* H2GaCl5 (P1): RS-DDH calculated energy band gap 8.0 eV
* C2Cl4N3P (Cmcm), at p = 4 GPa: HSE06+D3(BJ) calculated direct band gap 4.575 eV